Simulation summary

Q: What does HSE06 give for P1 Pd2 Si1 Y1 in I4mm?
A: The calculated band-gap energy is 0.00 eV.